{"compound": "otherwise H-terminated Si(001)-(2×1)", "system": "reaction Cl* + H* → HCl(g) (recombinative desorption; both atoms leave one Ge atom) with both atoms from the first of two neighbouring top atoms that aren't dimerised (GeH-Cl and GeH-H), 2.36 nm² supercell", "method": "transition-state theory on ωB97M-V//r²SCAN+rVV10 with a CCSD(T) cluster correction", "remark": "r2SCAN+rVV10 missed its lab check on barriers", "log10 of the rate constant in s⁻¹ at 400 °C": -1.9, "log10 of the rate constant in s⁻¹ at 600 °C": 1.7, "log10 of the rate constant in s⁻¹ at 800 °C": 4.0, "log10 of the rate constant in s⁻¹ at 1000 °C": 5.6}